- Hf1 Ni2 Si1 [No. 62]: DFT (r2SCAN) shear modulus 86 GPa, Young's modulus 224 GPa
- Hf3 Ti1 V8 [No. 8]: DFT (r2SCAN) shear modulus 16 GPa, Young's modulus 45 GPa
- O4 Pd2 Y1 [No. 88]: DFT (r2SCAN) shear modulus 66 GPa, Young's modulus 177 GPa
- O32 Pd24 Sr7 Zr1 [No. 204]: DFT (r2SCAN) shear modulus 68 GPa, Young's modulus 180 GPa
- Ge1 In2 Mg1 N4 [No. 31]: r2SCAN+rVV10 shear modulus 70 GPa, Young's modulus 183 GPa
- Cu1 Li1 O6 Ta2 [No. 146]: DFT (r2SCAN) shear modulus 78 GPa, Young's modulus 203 GPa
- C5 Ta2 Zr3 [No. 166]: DFT (r2SCAN) shear modulus 203 GPa, Young's modulus 489 GPa
- Ni1 O4 V1 [No. 12]: r2SCAN+U shear modulus 56 GPa, Young's modulus 147 GPa